DFT results

[LAK on r²SCAN geometries] amorphous InGaZnO4 of low density (5.53 g/cm³), Ga atom (bonded to 4 O; 3.94 Å from the defect) at interstitial H (charge -1; as a hydroxyl; nearest metals Zn at 2.6 Å, In at 2.8 Å, Ga at 2.9 Å, Ga at 2.9 Å and In at 3.1 Å) (remark: such values missed their lab check; a learned potential made the glass; it may ionize in a larger cell; metals trap two of the electrons, and in HSE06 such forms are almost never as stable as charge +1): ⁷¹Ga quadrupole coupling C_Q (eQV_zz/h) = -10.6 MHz
[r2SCAN] amorphous form of Ga₂O₃, Ga atom (bonded to 5 O; to 4 O without the defect; 2.56 Å from the defect) at interstitial H (charge -1; as a hydroxyl; nearest metals Ga at 2.6 Å, Ga at 2.6 Å, Ga at 2.8 Å, Ga at 2.8 Å and Ga at 2.9 Å) (remark: such values missed their lab check; a learned potential made the glass; metals trap two of the electrons, and in HSE06 such forms are almost never as stable as charge +1): ⁷¹Ga quadrupole coupling C_Q (eQV_zz/h) = 15.4 MHz, asymmetry parameter of the nuclear quadrupole interaction = 0.29